[PET-MAD-S 1.6 (machine-learned potential)] hexagonal SrAuAs (space group No. 194): cell volume per atom = 24.7 Å³/atom
[PET-OMat-S (machine-learned potential)] Fe3InSnPb (space group Amm2): cell volume per atom = 18.9 Å³/atom
[r²SCAN+SOC] SrRh2Sn2 (space group I4/mmm): cell volume per atom = 22.7 Å³/atom
[r²SCAN] orthorhombic Ca₂SnSe₄ (space group No. 55): cell volume per atom = 26.3 Å³/atom
[PET-MAD-S 1.6 (machine-learned potential)] orthorhombic Ir₂Si (space group No. 62): cell volume per atom = 13.4 Å³/atom
[GGA-PBEsol] trigonal LaAgSeSO₈ (space group No. 156): cell volume per atom = 15.5 Å³/atom
[PET-OMAD-S (machine-learned potential)] tetragonal In₂GaP₃ (space group No. 115): cell volume per atom = 23.6 Å³/atom
[SevenNet-l3i5 (machine-learned potential)] tetragonal Ta₁₀W₈CoRu (space group No. 139): cell volume per atom = 16.7 Å³/atom
[GGA-PBEsol] In2CS (space group R-3m): cell volume per atom = 16.6 Å³/atom
[SevenNet-l3i5+D3(BJ) (machine-learned potential)] monoclinic Y₄N₂Br₅Cl (space group No. 8): cell volume per atom = 24.6 Å³/atom
[MACE-MPA-0 (machine-learned potential)] monoclinic Ge₂STe (space group No. 11): cell volume per atom = 24.5 Å³/atom
[r²SCAN+SOC] orthorhombic Mg₄La₂PtCu (space group No. 38): cell volume per atom = 23.4 Å³/atom
[EAM (force field)] monoclinic Fe₃Pt₅CoNi (space group No. 6): cell volume per atom = 12.8 Å³/atom
[GGA-PBEsol] hexagonal Nb₂CoAl₃ (space group No. 194): cell volume per atom = 14.5 Å³/atom
[N12] orthorhombic Rh₄Cu₃NiAl₄ (space group No. 38) (remark: doubtful: this method may have relaxed the cell to another structure than the given one): cell volume per atom = 14.5 Å³/atom
[r²SCAN] trigonal Cu₃O (space group No. 162): cell volume per atom = 10.7 Å³/atom
[r²SCAN] tetragonal Pd₇InSb₂ (space group No. 139): cell volume per atom = 17.9 Å³/atom
[r²SCAN] rhombohedral CsCrSe₂ (space group No. 166): cell volume per atom = 26.4 Å³/atom
[MACE-MPA-0 (machine-learned potential)] tetragonal CaPbTeS (space group No. 123): cell volume per atom = 30.3 Å³/atom
[r²SCAN] Ag14MnAu (space group P-1): cell volume per atom = 17.2 Å³/atom
[HSE] Ag2In2SSe3 (space group C2): cell volume per atom = 27.3 Å³/atom
[r²SCAN] tetragonal Cd₄ZnS₄Te (space group No. 119): cell volume per atom = 25.8 Å³/atom
[GGA-PBEsol] MnFe2Pd3Ni3 (space group R32): cell volume per atom = 12.5 Å³/atom
[GGA-PBEsol] CoCu2Al (space group C2/m): cell volume per atom = 11.6 Å³/atom
[GGA-PBEsol] trigonal WCr₃Al₂C₂ (space group No. 156): cell volume per atom = 11.4 Å³/atom
[PET-OMat-S (machine-learned potential)] tetragonal ZrTaSi (space group No. 139): cell volume per atom = 18.3 Å³/atom
[HSE] hexagonal SrNiO₃ (space group No. 186): cell volume per atom = 12.1 Å³/atom
[SevenNet-0 (machine-learned potential)] trigonal SrMg₂F₆ (space group No. 162): cell volume per atom = 14.2 Å³/atom
[r²SCAN] monoclinic Mn₂Hf₂ZrS₈ (space group No. 5): cell volume per atom = 21.5 Å³/atom
[MACE-MPA-0+D3(BJ) (machine-learned potential)] rhombohedral Cs₆BiSbTe₆ (space group No. 160): cell volume per atom = 47.1 Å³/atom
[SevenNet-0 (machine-learned potential)] tetragonal CaScTiPt₂ (space group No. 119): cell volume per atom = 21.7 Å³/atom
[GGA-PBEsol] orthorhombic PtB₂ (space group No. 59): cell volume per atom = 9.8 Å³/atom